zinc telluride in F-43m, No. 216, P in an interstitial position (P_i), each chemical potential set to the energy per atom of the pure element by r2SCAN+rVV10 with HSE06 band edges (remark: a lower state may be missing; not checked against measurements) -> defect formation energy E^f for a mid-gap Fermi level 2.90 eV, energetically most favorable charge state, Fermi level halfway between VBM and CBM -1 e
F atom transfer from adsorbed SiCl2F to the Si-terminated Mo3Si(110) surface, leaving SiCl2* by RPBE//rev-vdW-DF2 (remark: not checked against measurements) -> ΔEr (each adsorbed species calculated separately) 0.25 eV
breaking of the Si-Si bond by HF2⁻ in aqueous solution (silicon below its native oxide modeled as the cluster Si(OSiH3)(SiH3)2-SiH3), with 3 extra water molecules treated explicitly, 1 mol L⁻¹ etchant, direct pathway involving no adduct by PBE0-D3(BJ)/SMD//B3LYP-D4 (remark: this method missed its lab check) -> complexation free energy at 25 °C (reactant complex minus separated reactants) 33.4 kJ/mol, Gibbs energy change ΔG at 25 °C on going from the separate reactants to the first transition state (in which Si–F forms, Si–Si breaks and H is transferred) 103.4 kJ/mol, G(intermediate) − G(separated reactants) at 25 °C (bond broken, new group on the center) 86.3 kJ/mol, Gibbs free energy of the product complex relative to the separated reactants at 25 °C -51.6 kJ/mol
methylated amorphous SiO2 as a model for SiOCH, with 2.8 Si–CH3 nm⁻² and 1.4 OH nm⁻², methanesulfonic acid adsorbed, 1.45 nm² periodic slab, gas held at 10 Pa by transition-state theory on HSE06-D3(BJ)//r2SCAN+rVV10 (remark: not checked against measurements; one patch of a glass that a learned potential made; the slab may have a lower form) -> log10 θeq of the intact molecule at 250 °C, neglecting reactions -4.1
diffusion of O through the fcc Rh lattice by RPBE (remark: the same calculation in r2SCAN missed its lab check) -> migration barrier of the interstitial O 1.33 eV
cleavage of the ReH2–H bond in gas-phase ReH3 by ωB97M-V//ωB97X-D3(BJ) (remark: not checked against measurements; a ground state's spin is unsure) -> bond dissociation energy (BDE) at 0 K 2.66 eV
Sn at the Σ17 (530)[001] symmetrical tilt grain boundary in body-centred cubic Mo, one impurity atom per 0.87 nm² by DFT-PBEsol (remark: the same calculation in r2SCAN missed its lab check) -> minimum segregation energy over all sites, relative to a substitutional site in bulk Mo (negative if bound) -0.77 eV
amorphous indium gallium zinc oxide with an atomic ratio of In:Ga:Zn = 3:1:1, Ga atom (bonded to 4 O; 2.46 Å from the defect) at interstitial H (charge -1; as a hydroxyl; nearest metals Ga at 2.5 Å, In at 2.7 Å, In at 3.0 Å, In at 3.0 Å and In at 3.3 Å) by LAK on r2SCAN geometries (remark: such values missed their lab check; a learned potential made the glass; it may ionize in a larger cell; metals trap two of the electrons, and in HSE06 such forms are almost never as stable as charge +1; includes a lasting rearrangement of the glass) -> NQCC C_Q for Ga-71 10.0 MHz
B1-phase GaN with Ca occupying 4.17% and Si occupying 4.17% of cation sites, σ = 0, single SQS configuration, Ga44Ca2Si2N48 by r2SCAN+rVV10 -> V/N_cation 18.92 Å^3
polar orthorhombic Hf0.5Zr0.5O2 containing Si on 3.12% of cation sites and uncompensated V_O on 3.12% of O sites, σ = 0, single SQS configuration, Zr16Hf15SiO62 by DFT-PBEsol (remark: not checked against measurements) -> calculated Eg (counting any defect levels) 1.33 eV
bare TiN(100), reaction [C5H4N]* + Ru(EtCp)(dmpd) → dmpd* + [C5H4N]Ru(EtCp)* (Ru(EtCp)(dmpd) = (2,4-dimethylpentadienyl)(ethylcyclopentadienyl)ruthenium) at a full inhibitor layer of pyridine (bound by pyridine → C5H4N* + ½ H2; 4.5 per nm²), less one molecule per cell,, 1.78 nm² cell by rev-vdW-DF2//r2SCAN+rVV10 (remark: not checked against measurements; a structure isn't fully relaxed; from a constrained structure, not a true saddle) -> transition-state energy relative to the separated reactants 6.32 eV
aqueous cleavage of the Si-O bond of Si(C3H7)(OH)2-OSiH3 (a cluster model of a low-k film or a silane's monolayer) by acid hydrolysis with H3O⁺, 3 extra explicit H2O, [etchant] = 1 M, associative pathway by r2SCAN-D4/SMD//B3LYP-D4 (remark: this method missed its lab check; probably too high, as the hydronium must stay beside the bond) -> complexation free energy at 25 °C (reactant complex minus separated reactants) 25.2 kJ/mol, G(adduct intermediate) − G(separated reactants) at 25 °C 88.9 kJ/mol, ΔG(TS2, Si–O cleavage + H transfer) vs. separated reactants at 25 °C 85.4 kJ/mol, Gibbs free energy of the product complex relative to the separated reactants at 25 °C 44.6 kJ/mol
bare m-HfO2(001) in a rearranged geometry after 1:2 exchange of oxygen for fluorine at 2.8 O sites/nm², surface area of 1.05 nm² per cell by r2SCAN+rVV10 -> mean net atomic charge (Bader) of added F with 2 Hf neighbours -0.77 e, mean F-Hf bond length for added fluorine bonded to 2 Hf 2.132 Å
atomic Co adsorbed on Si-terminated CoSi2(111) precovered with 16.1 Si per nm², 1.12 nm² cell by rev-vdW-DF2 -> net atoms-in-molecules (AIM) charge of the adsorbate -0.32 e, adsorption-induced work function change -0.01 eV, highest-frequency harmonic mode of the adsorbate 216 cm^-1
dissociative electron ionisation of an isolated ZrCl4(C2H4) molecule giving neutral ZrCl3(C2H4), Cl⁺ and 2 outgoing electrons by PBE0-D3(BJ)//ωB97X-D3(BJ) (remark: not checked against measurements) -> Eth (thermochemical, 0 K) 16.84 eV
B1-phase AlN with Mg occupying 8.33% and Hf occupying 8.33% of cation sites, σ = 0, single SQS configuration, Al40Mg4Hf4N48 by DFT-PBEsol (remark: not checked against measurements) -> unit-cell parameter a 4.126 Å
O interstitial defect in amorphous Ga2O3, at a site where it rests at charge 0 as a peroxide ion, with O bonded to Ga at 2.14 Å, Ga at 2.16 Å, and O bonded to Ga at 1.84 Å by DFT-r2SCAN (remark: a learned potential made the glass; not checked against measurements, and a related check on crystals missed; one site in one model) -> (0/2−) level relative to the valence band maximum 0.99 eV
NH3(ads) on HfSi(210) (Si-term., b < c < a) by rev-vdW-DF2 -> change in zero-point energy upon adsorption 0.1 eV, net atoms-in-molecules (AIM) charge of the adsorbate 0.04 e, ΔΦ (after minus before adsorption) at one adsorbate per 1.07 nm² -0.80 eV, highest-frequency harmonic mode of the adsorbate 3452 cm^-1
GaN(10-10) surface without adsorbates, reaction Zn (adatom) + Ga (top layer) → Zn (top layer) + Ga (adatom) (an adatom's exchange into the top layer), A = 1.32 nm² per surface cell by HSE06-D3(BJ)//r2SCAN+rVV10 (remark: not checked against measurements) -> ΔE_rxn -0.21 eV
OH/NH-covered β-Si3N4(0001), with 6.0 OH nm⁻² and 6.0 NH nm⁻², tetrakis(dimethylamido)hafnium adsorbed on a full inhibitor layer of (dimethylamino)trimethylsilane (bound by SiMe3(NMe2) + H* → SiC3H9* + C2H7N; 2.0 per nm²), less one molecule per cell,, A = 1.50 nm² per cell by ωB97M-V//r2SCAN+rVV10 (remark: not checked against measurements; the slab has a lower form) -> adsorption energy for molecular (undissociated) adsorption, negative if favourable -1.41 eV
[In(C7H5O2)(H2O)5]²⁺ dissolved in water, octahedral, singlet, ligand bound by 1 carboxyl O; ligand, in any protonation state: benzoate by B3LYP-D4/C-PCM with no outer waters -> d(O–H) of the most positively charged hydrogen 0.974 Å, zero-point energy 600.2 kJ/mol, indium coordination number (CN) 6
short-circuited CoSi2/o-Hf0.5Zr0.5O2/CoSi2 heterostructure (polar Pca2_1 phase, Co-terminated electrodes, all layers (001)-oriented), 8 cation planes thick, ordered alloy, fluorite-type CoSi2 strained to fit the film, abrupt single-domain model, polarization counted from cubic fluorite, polarized from bottom to top, with one O vacancy in the outermost layer at the bottom interface, one per 53 Å², neutral cell, planes counted from the interface that the polarization points away from by r2SCAN+rVV10 (remark: not checked against measurements; the electrode is strained by up to 5.1%) -> defect-induced band-edge shift in cation plane 7 (referenced to EF) -0.01 eV, defect-induced band-edge shift in cation plane 8 (referenced to EF) 0.00 eV
AlCl3F adsorbed on Al/Ir-terminated IrAl(110) by rev-vdW-DF2 (remark: this method missed its lab check; some starts fell apart, so it may be short-lived) -> ΔEf [Al(s), HCl(g), HF(g), H2(g) reference] -6.02 eV
germanium-doped InP (F-43m) with a dopant concentration of 7.3×10²⁰ atoms/cm³ (3.7% of the phosphorus replaced), regular array of uncharged dopant atoms, r2SCAN+rVV10-optimized cell of the undoped host, spin-orbit effects omitted by LAK on r2SCAN geometries (remark: not checked against measurements; its carriers are neither clearly free nor bound; the valence band edge is ill-defined) -> shift due to doping of the lowest-energy minority-spin level arising from the splitting of the valence band maximum (VBM) -0.297 eV, VBM spectral weight in the lowest of its split levels (minority spin) 31 %, ΔE on doping, 2nd-lowest split VBM level (minority spin) 0.281 eV, 2nd-lowest Ev sublevel spectral weight (minority spin) 68 %